Simulation summary

orthorhombic CdZnSb2 in Pca21, orthorhombic was studied in perturbation theory (r2SCAN), where its high-frequency dielectric constant used as input to AMSET equals 21.5.
Within DFT-r2SCAN, triclinic Na3Li2SrNbNiAs4 in P1, triclinic is found to have a G of 26 GPa and a Young's modulus of elasticity of 65 GPa.
Within Boltzmann equation in PET-MAD, on a structure that the potential relaxed and DFT didn't, orthorhombic YSF in Pnma, orthorhombic (temperature: 300) is found to have an average phonon thermal conductivity at 300 K from Boltzmann transport with an ML potential of 3.64 W m-1 K-1, a largest principal value of the lattice thermal conductivity tensor at 300 K (machine learning interatomic potential, phonon BTE) of 4.96 W m-1 K-1, a lattice contribution to the thermal conductivity at 300 K, minimized over direction (Boltzmann equation, ML interatomic potential) of 2.34 W m-1 K-1, a MLIP-based Boltzmann-transport lattice thermal conductivity anisotropy (highest/lowest direction) at 300 K of 2.11, an average lattice thermal conductivity without isotope scattering at 300 K from the Boltzmann transport equation with a machine-learned interatomic potential of 3.65 W m-1 K-1 and a mean relative phonon linewidth at 300 K (BTE, machine-learning potential) of 2.38 %.
hexagonal LiBeP in P63mc, hexagonal (temperature: 300, grain: 20) was studied in Boltzmann equation in the hybrid HSE06, where its mean phonon thermal conductivity at 300 K from Boltzmann transport with the HSE06 hybrid functional equals 13.26 W m-1 K-1, its lattice contribution to the thermal conductivity at 300 K, minimized over direction (Boltzmann equation, HSE06 hybrid functional) equals 13.25 W m-1 K-1, its max/min LTC anisotropy at 300 K (DFT-HSE06 + BTE) equals 1.00, its mode-averaged relative phonon linewidth ⟨Γ/ω⟩ (HSE06 + BTE, 300 K) equals 1.35 %, its coherence fraction κC/κL at 300 K (HSE06, BTE) equals 2.07 % and its directionally averaged HSE06 κL at 300 K with 20 nm grains equals 6.5 W m-1 K-1.
Within DFT (LDA), cubic LaZn12Al in Fm-3c, cubic is found to have a bulk modulus B of 101 GPa.
Within r2SCAN+rVV10, cubic In3BrCl3 in Pm-3m, cubic is found to have a net transport spin polarization along the majority-spin direction of 0.00 %, an RMS Fermi velocity vF,rms of 6.03 10⁵ m/s, a lowest plasma frequency ωp along any direction of 3.33 eV, a ρ0λ of 27.4 10⁻¹⁶ Ω m², a resistivity times electron mean free path along the axis where the product is smallest of 27.4 10⁻¹⁶ Ω m² and a ρ × λ (worst-case axis) of 27.4 10⁻¹⁶ Ω m².
Within DFT-r2SCAN, 2H-SiC in P63mc is found to have a κL along the highest-κ direction at 300 K (r2SCAN, BTE) of 501.83 W m-1 K-1.
tetragonal Ti2MoZn in P4/mmm, tetragonal (spin-orbit: if heavy) was studied in anisotropic Eliashberg theory in r2SCAN, where its anisotropic Eliashberg Tc with the r2SCAN functional (incl. SOC correction, if any) equals 3.7 K.